First-principles data

Formula, System, Theory, Remark, Result
clean a-HfO2 surface, "reaction [C6H6N]* + MoO2Cl2 → Cl* + [C6H6N]MoO2Cl at a full inhibitor layer of aniline (bound by aniline → C6H6N* + H*; 1.7 per nm²), 1.19 nm² of surface per supercell", r2SCAN+rVV10, not checked against measurements; one patch of a glass that a learned potential made, reaction energy from the separated reactants to the adsorbed products -1.08 eV; reaction energy from the separated reactants to the separated products -0.24 eV
dried a-SiO2 substrate with strained Si exposed at the surface and free OH at 1.4 groups/nm², "reaction O-H* + RuCp2 → O-Ru(C5H5)* + CpH (RuCp2 = bis(cyclopentadienyl)ruthenium), 1.45 nm² of surface per supercell", HSE06-D3(BJ)//r2SCAN+rVV10, not checked against measurements; one patch of a glass that a learned potential made; the slab has a lower form, "reaction energy from the separated reactants to the adsorbed products 0.56 eV; reaction energy from the separated reactants to the separated products 2.05 eV; byproduct desorption energy, E_des 1.49 eV"
bare TiN(100), "reaction [CH3O]* + Mo(CO)6 → [CH3O]Mo(CO)5* + CO at a full inhibitor layer of trimethoxy(propyl)silane (bound by Si(nPr)(OMe)3 → SiC5H13O2* + CH3O*; 1.7 per nm²), 1.78 nm² cell", r2SCAN+rVV10, not checked against measurements, reaction energy from the separated reactants to the adsorbed products -0.02 eV
bare ruthenium(0001), "reaction C8H10N* + H2O → PhNMe2 + OH* at a full inhibitor layer of N,N-dimethylaniline (bound by PhNMe2 → C8H10N* + ½ H2; 1.9 per nm²), 1.57 nm² of surface per supercell", optB88-vdW//r2SCAN+rVV10, r2SCAN+rVV10 missed its lab check on layers' densities and losses, "reaction energy from the separated reactants to the adsorbed products -0.59 eV; reaction energy from the separated reactants to the separated products 1.01 eV; byproduct desorption energy, E_des 1.60 eV"
bare Cu(111), "reaction CoCp(CO)2 → Co(C5H5)(CO)* + CO* (CoCp(CO)2 = dicarbonyl(cyclopentadienyl)cobalt) at a full inhibitor layer of butanethiol (bound by BuSH → C4H9S* + ½ H2; 6.1 per nm²), less one molecule per cell,, 1.48 nm² cell", optB88-vdW//r2SCAN+rVV10, not checked against measurements, reaction energy from the separated reactants to the adsorbed products 1.32 eV
"amorphous MoO3 with 4.1 OH per nm² (a model of molybdenum's native oxide), carrying the product of Mo(MeCp)(CO)2(NO) → Mo(MeCp)(CO)(NO)* + CO", "reaction Mo(MeCp)(CO)(NO)* + H2 → MoH(MeCp)(CO)(NO)* + H* (with that H on an atom that held the fragment, with further changes of bonds), 1.46 nm² of surface per supercell", r2SCAN+rVV10, not checked against measurements; one patch of a glass that a learned potential made; other bonds change too; the precursor's own reaction is doubtful, reaction energy from the separated reactants to the adsorbed products -0.36 eV
bare tungsten(110), "reaction WF6 → WF5* + F* at a full inhibitor layer of aniline (bound by aniline → C6H6N* + ½ H2; 2.7 per nm²), 1.48 nm² of surface per supercell", r2SCAN+rVV10, "not checked against measurements; the inhibitors move aside, over an unknown barrier", reaction energy from the separated reactants to the adsorbed products -0.92 eV